Formula  Method  Work of separation W$_{sep}$ [J/m2]  Shortest interatomic distance across the interface [Å]  Contact potential difference Φ(film) − Φ(substrate) [eV]
Fm-3m Al(111) on P63/mmc Ta2GaC(0001)  r2SCAN+rVV10  3.97  2.65  -1.00